crystal  space group  method  largest site-resolved magnetic moment [μB]  Js [T]  ferromagnetic stabilization energy relative to the lowest competing magnetic order [meV per magnetic atom]
CuMn2O4  P4332  r2SCAN+U  4.20  0.32  -11